DFT results

[r2SCAN+rVV10] CsCaBr3 (I4/mcm): energy separation between the two highest valence bands = 0.00 eV
[r2SCAN+rVV10] Y6CTe3Se2 (C2/m): bulk elastic modulus = 77 GPa